Relaxed structures from a DFT study of Si on C's site near the interface of SiO2 on 4H-SiC(1-100)

They can include metastable forms and reference structures, such as a clean host or a free molecule. Learned potentials proposed many of the starting structures, and made any amorphous part.

A periodic cell (C159H8O138Si225, charge +2), relaxed in HSE06:
530
Lattice="12.3112 10.0772 0 -12.3112 10.0772 0 -0.1149 0.7693 25.09" pbc="T T T"
Si -4.682 5.168 0.191
Si 4.535 5.283 0.184
C -4.543 7.074 0.201
C 7.769 7.073 0.207
C -7.699 7.194 0.163
C 4.614 7.196 0.163
H -9.268 10.03 0.183
H 3.043 10.031 0.184
Si -4.684 15.245 0.195
Si 4.532 15.359 0.179
Si 1.486 5.297 0.325
C 1.497 7.186 0.25
Si 1.486 15.373 0.323
C 1.497 17.262 0.25
Si -1.557 5.147 0.362
C -1.565 7.039 0.374
Si -1.557 15.224 0.363
C -1.564 17.116 0.375
Si 3.034 2.788 1.132
C -3.154 4.543 1.139
Si -9.248 7.764 1.134
Si -6.14 7.772 1.056
Si 3.065 7.765 1.133
Si 6.174 7.774 1.056
Si -6.209 12.771 1.147
Si 6.102 12.772 1.146
Si 3.033 12.866 1.128
C -3.154 14.621 1.14
C -6.231 14.656 1.064
C 6.08 14.657 1.06
Si -3.121 2.699 1.236
Si -0.01 2.651 1.168
C -0.005 4.538 1.186
C 3.041 4.681 1.196
Si -3.094 7.759 1.201
Si -0.026 7.763 1.185
Si 9.22 7.759 1.205
C -9.261 9.633 1.207
C -0.071 9.641 1.206
C 3.05 9.633 1.208
C -6.137 9.656 1.171
C -3.114 9.655 1.192
C 6.175 9.657 1.172
C 9.198 9.655 1.194
Si -0.01 12.73 1.168
Si -3.121 12.777 1.236
C -0.004 14.615 1.185
C 3.041 14.758 1.193
Si -0.025 17.839 1.187
C -0.07 19.718 1.207
C 1.535 2.09 2.039
Si -10.806 10.274 2.046
Si -7.711 10.282 2.026
Si 1.505 10.276 2.045
Si 4.6 10.285 2.025
C -7.754 12.181 2.013
C 1.535 12.167 2.039
C 4.556 12.182 2.011
C -1.562 2.083 2.081
Si -4.641 10.269 2.095
Si -1.584 10.267 2.1
Si 7.671 10.27 2.096
Si 10.729 10.266 2.102
C -4.672 12.165 2.077
C -1.563 12.161 2.081
C 7.638 12.166 2.077
Si -6.197 5.22 2.875
Si -3.128 5.215 2.917
Si 6.118 5.22 2.876
C -6.158 7.119 2.858
C -0.023 7.104 2.948
C 3.061 7.142 2.924
C 6.158 7.119 2.855
Si -3.125 15.292 2.918
C -0.02 17.181 2.948
C 3.059 17.219 2.924
Si -0.024 5.204 2.951
Si 3.052 5.255 2.952
C -3.103 7.11 2.951
Si -0.023 15.281 2.951
Si 3.05 15.332 2.951
C -3.097 17.188 2.956
Si -1.566 2.706 3.834
Si 1.518 2.709 3.815
C -4.663 4.598 3.806
C -1.579 4.594 3.821
C 1.517 4.6 3.848
C 4.592 4.603 3.809
Si -4.646 7.739 3.81
Si -1.566 7.736 3.826
Si 7.671 7.739 3.81
Si -7.703 7.755 3.78
Si 1.517 7.752 3.816
Si 4.616 7.757 3.771
C -10.806 9.638 3.826
C -7.71 9.643 3.809
C 1.504 9.639 3.827
C 4.601 9.645 3.809
Si -7.733 12.789 3.796
Si -4.654 12.787 3.83
Si -1.566 12.786 3.836
Si 1.518 12.789 3.815
Si 4.576 12.792 3.797
Si 7.655 12.787 3.83
C -4.662 14.675 3.806
C -1.579 14.672 3.82
C 1.516 14.677 3.846
C 4.59 14.681 3.809
Si -1.557 17.812 3.834
Si 1.518 17.827 3.822
C -4.639 9.626 3.853
C -1.573 9.624 3.858
C 7.674 9.627 3.854
C 10.741 9.624 3.86
Si -0.026 0.187 4.718
C -0.025 2.085 4.712
Si -9.258 10.263 4.694
Si -6.183 10.267 4.706
Si -3.106 10.264 4.733
Si -0.031 10.27 4.714
Si 3.053 10.269 4.691
Si 6.13 10.269 4.706
Si 9.209 10.263 4.732
C -9.262 12.16 4.7
C -6.194 12.161 4.694
C -3.107 12.16 4.722
C -0.026 12.164 4.713
C 3.048 12.162 4.702
C 6.115 12.161 4.694
C 9.205 12.161 4.721
Si -4.653 5.23 5.582
Si -1.577 5.228 5.59
Si 1.509 5.23 5.611
Si 4.599 5.23 5.574
C -7.712 7.127 5.571
C -4.645 7.121 5.591
C -1.576 7.118 5.599
C 1.513 7.125 5.607
C 4.614 7.127 5.56
C 7.675 7.122 5.591
Si -4.645 15.308 5.581
Si -1.571 15.307 5.592
Si 1.508 15.308 5.613
Si 4.591 15.309 5.579
C -1.559 17.197 5.608
C 1.514 17.201 5.607
Si 3.079 7.749 6.44
Si -0.037 2.708 6.474
C -3.106 4.6 6.484
C -0.039 4.599 6.501
C 3.058 4.597 6.493
Si -6.181 7.748 6.466
Si -3.111 7.749 6.484
Si -0.049 7.75 6.463
Si 6.144 7.751 6.465
C -9.261 9.633 6.477
C -6.179 9.636 6.481
C -3.098 9.636 6.508
C -0.035 9.636 6.497
C 3.048 9.636 6.479
C 6.135 9.637 6.483
C 9.218 9.637 6.505
Si -9.259 12.782 6.459
Si -6.182 12.785 6.454
Si -3.101 12.788 6.489
Si -0.038 12.794 6.478
Si 3.046 12.791 6.465
Si 6.125 12.786 6.454
Si 9.208 12.788 6.486
C -6.186 14.674 6.465
C -3.103 14.676 6.482
C -0.042 14.679 6.498
C 3.055 14.678 6.495
C 6.12 14.672 6.465
Si -3.095 17.825 6.481
Si -0.027 17.82 6.495
Si 3.06 17.819 6.474
C -0.029 19.711 6.496
C 1.501 2.079 7.345
Si -7.72 10.261 7.347
Si 1.502 10.289 7.346
Si 4.593 10.266 7.346
C -7.72 12.159 7.326
C 4.588 12.157 7.328
C -1.558 2.096 7.396
Si -10.802 10.254 7.363
Si -4.642 10.269 7.368
Si -1.565 10.275 7.393
Si 7.677 10.27 7.365
Si 10.755 10.27 7.39
C -4.647 12.162 7.355
C -1.56 12.171 7.4
C 1.496 12.171 7.354
C 7.665 12.162 7.352
C -6.176 7.119 8.237
C 3.094 7.117 8.23
C 6.157 7.123 8.243
Si -6.172 15.309 8.223
Si 6.117 15.304 8.226
Si -3.114 5.238 8.254
Si -0.066 5.229 8.268
Si 3.083 5.223 8.261
C -3.111 7.129 8.269
C -0.07 7.122 8.253
Si -3.094 15.31 8.254
Si -0.048 15.306 8.276
Si 3.052 15.301 8.276
C -3.087 17.203 8.258
C -0.033 17.199 8.283
C 3.059 17.196 8.264
Si 1.513 7.791 8.94
Si 1.495 2.648 9.105
C -4.659 4.601 9.094
C 1.5 4.585 9.137
Si -7.696 7.731 9.133
Si 4.644 7.742 9.136
Si -4.656 7.755 9.143
Si 7.7 7.756 9.136
C -7.716 9.617 9.115
C -4.636 9.64 9.144
C 4.602 9.616 9.124
C 7.689 9.64 9.142
Si -7.705 12.783 9.07
Si -4.646 12.791 9.117
Si 1.483 12.776 9.126
Si 4.592 12.783 9.075
Si 7.662 12.791 9.112
C -4.648 14.679 9.094
C 1.489 14.664 9.149
Si 1.514 17.818 9.145
Si -1.566 2.72 9.175
C -1.586 4.621 9.214
C 4.619 4.602 9.167
Si -1.605 7.767 9.185
C -10.809 9.635 9.152
C -1.566 9.646 9.184
C 10.762 9.644 9.173
C 1.491 9.662 9.151
Si -1.562 12.798 9.183
C -1.58 14.688 9.211
C 4.605 14.67 9.166
Si -1.57 17.828 9.175
C -9.25 12.125 9.909
C 3.051 12.113 9.915
Si -9.247 10.214 10.001
Si 3.07 10.22 9.997
Si -6.189 10.267 9.987
Si 6.141 10.272 9.985
Si 9.226 10.282 10.04
C -6.202 12.152 9.961
C -3.118 12.168 10.021
C 6.11 12.15 9.953
C 9.197 12.167 10.015
C -0.012 2.105 10.101
Si -3.112 10.288 10.052
Si -0.053 10.281 10.1
C -0.019 12.178 10.117
Si -0.021 20.338 10.081
Si -4.68 5.239 10.837
Si -4.641 15.318 10.835
Si 1.522 4.886 10.929
C -7.667 7.113 10.919
C -4.687 7.138 10.926
C 4.789 7.105 10.928
C 7.749 7.14 10.918
Si 1.48 15.312 10.913
C 1.518 17.204 10.923
Si 4.709 5.208 10.971
Si -1.63 5.28 11.007
C -1.715 7.17 11.005
Si -1.586 15.34 11.015
Si 4.639 15.296 10.973
C -1.576 17.234 10.983
Si 1.53 7.319 11.127
Si -9.239 12.717 11.618
Si 3.028 12.776 11.607
Si -6.235 12.752 11.714
Si 6.072 12.759 11.7
C 3.029 14.659 11.738
C -3.202 4.571 11.784
C 3.093 4.581 11.777
Si -6.178 7.808 11.829
Si 6.296 7.814 11.818
C 3.061 9.543 11.807
C -9.24 9.57 11.786
C -6.188 9.683 11.752
C -3.121 9.721 11.85
C 6.156 9.684 11.757
C 9.239 9.712 11.833
Si -3.115 12.785 11.787
Si 9.201 12.772 11.78
C -3.186 14.658 11.783
Si -0.018 17.838 11.806
Si 3.099 17.769 11.765
Si -0.014 2.711 11.912
C -0.045 4.701 11.929
Si -3.245 7.843 11.874
C -0.098 9.699 11.944
Si -0.023 12.841 11.932
C -6.084 14.623 11.853
C 6.201 14.626 11.851
C -0.043 14.731 11.927
Si -3.087 17.908 11.871
C -0.012 19.71 11.886
Si 3.493 7.7 12.032
Si -0.377 7.862 12.05
C 1.617 2.06 12.649
C -7.787 12.157 12.614
C -4.709 12.208 12.639
C 4.512 12.17 12.587
C 7.605 12.206 12.631
C -1.58 2.111 12.711
Si -10.736 10.212 12.696
Si 1.54 10.22 12.727
Si -7.723 10.26 12.652
Si -4.693 10.345 12.677
Si 4.634 10.302 12.665
Si 7.673 10.344 12.672
C 1.61 12.122 12.658
C -1.603 12.226 12.735
Si 10.774 10.297 12.801
Si -1.621 10.377 12.842
O -3.621 4.953 13.131
O -3.613 15.037 13.134
O 3.27 16.999 13.215
O -0.067 17.181 13.305
O 3.689 6.853 13.408
O 6.469 7.509 13.437
Si 2.981 15.412 13.443
Si 3.064 5.343 13.501
O -0.445 7.084 13.484
O -5.986 7.519 13.458
O -3.419 7.584 13.498
Si -5.147 14.535 13.524
Si 7.148 14.531 13.516
O -3.277 17.664 13.502
Si 0.078 15.587 13.62
H -1.638 2.504 13.734
Si 0.041 5.534 13.661
H -1.681 12.653 13.744
O 2.092 2.571 13.919
O 2.118 12.591 13.935
O -4.995 12.924 13.872
O 7.319 12.919 13.864
O 1.586 5.493 14.101
H -7.689 9.81 14.055
H 4.639 9.808 14.055
Si 3.753 12.858 14.131
O -10.553 9.737 14.226
O -4.756 9.742 14.188
O 1.734 9.671 14.228
O 7.642 9.735 14.181
Si -8.569 12.815 14.153
O 1.56 15.318 14.186
Si -4.723 8.115 14.346
Si 7.72 8.109 14.339
O 3.995 14.478 14.31
O 3.971 4.35 14.388
O -1.528 9.875 14.394
O 10.843 9.867 14.376
O -0.852 4.901 14.822
O -5.692 5.124 14.844
O -5.692 15.207 14.846
O -0.926 15.167 14.807
O -8.159 12.106 15.509
O 4.19 12.157 15.486
Si 1.741 8.998 15.705
O 2.816 17.817 15.738
Si 1.785 19.074 15.67
O 2.756 7.73 15.776
O -4.703 7.833 15.931
O 7.679 7.825 15.922
Si -1.161 9.43 15.922
O 0.257 18.594 15.928
Si -1.103 19.482 15.901
O 0.206 8.548 15.964
Si -0.964 4.607 16.416
O -1.285 13.162 16.441
Si -0.977 14.75 16.373
Si -6.215 15.232 16.377
Si 6.112 15.228 16.38
O -1.306 3.037 16.53
O -7.228 6.399 16.473
O 5.05 6.393 16.454
O -2.391 8.667 16.591
O -2.338 18.735 16.587
Si -8.315 7.518 16.845
Si 3.972 7.514 16.849
O -10.01 10.084 16.761
O 2.277 10.104 16.762
O -0.833 10.691 16.846
O 11.544 10.653 16.843
Si -8.107 12.886 16.937
Si 4.197 12.908 16.926
O -6.821 13.835 16.918
O 5.485 13.853 16.949
O 2.965 3.826 17.131
O -2.169 5.43 17.077
O -7.673 9.012 17.103
O 4.61 9.014 17.082
O 2.951 13.917 17.108
O 0.448 14.994 17.138
O -2.198 15.502 17.09
O 0.463 4.88 17.16
O -4.861 5.232 17.224
Si -3.834 8.344 17.245
Si 8.528 8.347 17.246
O -4.901 15.351 17.253
Si -0.596 1.985 17.531
Si -0.626 12.12 17.488
O 0.953 2.385 17.744
Si -8.704 10.131 17.737
Si 3.592 10.141 17.728
O 0.928 12.492 17.714
Si 1.526 13.993 17.849
Si 1.545 3.886 17.878
O -8.104 11.624 17.949
O 4.19 11.634 17.926
Si -3.503 5.51 18
O -4.549 9.626 17.977
O 7.804 9.633 17.964
Si -3.524 15.596 18.013
O 3.256 7.097 18.239
O 3.25 17.179 18.222
O -3.645 7.117 18.319
O -3.627 17.207 18.333
O -1.286 12.258 18.944
O -1.249 2.104 18.986
O -3.417 4.353 19.146
O -9.114 9.584 19.202
O 3.194 9.59 19.194
O -3.455 14.433 19.152
O 1.807 4.305 19.406
O 1.794 14.399 19.383
Si -4.306 10.2 19.513
Si 8.026 10.203 19.506
Si -8.976 8.005 19.569
Si 3.337 8.015 19.576
O -2.735 9.784 19.632
O 9.596 9.79 19.643
O -4.435 11.858 19.792
O 7.896 11.862 19.783
O -7.497 7.757 20.154
O 4.817 7.775 20.159
Si -3.774 13.323 20.326
Si 8.558 13.325 20.321
O -0.615 8.17 20.365
O -0.613 18.247 20.368
O 2.082 7.622 20.481
O -5.312 9.312 20.477
O 7.011 9.316 20.463
Si -1.045 12.256 20.547
O 2.083 17.686 20.476
Si -1.031 2.157 20.588
Si -1.645 9.382 20.753
Si -1.641 19.452 20.772
Si 1.203 4.338 20.904
Si 1.198 14.419 20.886
O -0.792 10.733 21.042
O 0.183 13.172 21.037
O -2.414 2.799 21.116
O 0.191 3.089 21.065
O 0.4 5.744 21.068
Si 0.612 7.352 21.083
Si -6.21 8.065 21.075
Si 6.111 8.075 21.074
O 11.521 10.718 21.107
O -2.426 12.877 21.107
O 0.393 15.821 21.067
Si 0.613 17.427 21.083
O -5.381 6.679 21.255
O 6.932 6.685 21.257
O -4.547 14.261 21.44
O 7.78 14.266 21.428
O 2.44 4.148 21.964
O -2.633 8.979 21.958
O 9.665 8.961 21.958
O 2.431 14.226 21.954
Si -4.514 5.648 22.168
Si -4.522 15.722 22.174
O -3.077 6.429 22.361
O -3.08 16.492 22.372
O -6.831 8.349 22.532
O 5.49 8.363 22.532
O 0.627 7.9 22.589
O 0.63 17.977 22.589
Si -2.939 7.892 23.077
O -9.374 8.981 23.136
O 2.938 8.978 23.135
Si -2.942 17.957 23.083
Si 2.748 4.511 23.508
Si 2.743 14.588 23.499
Si -7.836 8.937 23.623
Si 4.477 8.939 23.622
O -4.994 5.466 23.721
Si 1.409 8.798 23.656
O -11.543 10.306 23.705
O 0.767 10.306 23.702
O -5.007 15.546 23.726
Si 1.409 18.875 23.657
O 4.096 5.421 23.77
O -7.339 10.497 23.754
O 4.969 10.501 23.758
O 4.092 15.498 23.765
O 1.463 5.421 23.923
O -4.311 8.241 23.921
O 8.001 8.236 23.926
O 10.496 10.948 23.914
O -4.66 10.981 23.877
O -1.815 10.951 23.911
O 7.65 10.979 23.879
O 1.46 15.499 23.92
H -1.619 5.497 24.043
H -1.618 15.573 24.045
O -1.668 8.116 24.061
O -1.667 18.19 24.062
Si -0.327 1.04 24.579
O 2.864 3.266 24.582
Si -0.327 11.118 24.577
Si -6.134 11.198 24.566
Si 6.176 11.199 24.567
Si -3.238 11.289 24.615
Si 9.072 11.287 24.617
O 2.86 13.344 24.577
O -0.09 2.656 24.784
O -0.09 12.733 24.783
O -6.348 12.804 24.762
O 5.965 12.806 24.762
O -3.227 12.908 24.829
O 9.084 12.906 24.83
